{"formula": "rutile GeO2", "sg": "P42/mnm", "case": "Pd on Ge's site, charge 0", "xc": "DFT-r2SCAN", "remark": "such values missed their lab check", "initial-state O 1s binding-energy shift from the perfect crystal (mean over 4 atoms 2.0 Å from the defect's centre, the lower in value of 2 sorts there) [eV]": 0.19, "initial-state O 1s binding-energy shift from the perfect crystal (mean over 2 atoms 2.0 Å from the defect's centre, the higher in value of 2 sorts there) [eV]": 0.29, "initial-state Ge 2p binding-energy shift from the perfect crystal (mean over 2 atoms 2.9 Å from the defect's centre) [eV]": -0.13, "initial-state O 1s binding-energy shift from the perfect crystal (mean over 4 atoms 3.3 Å from the defect's centre) [eV]": 0.02, "initial-state Ge 2p binding-energy shift from the perfect crystal (mean over 3 atoms 3.4 Å from the defect's centre) [eV]": -0.02}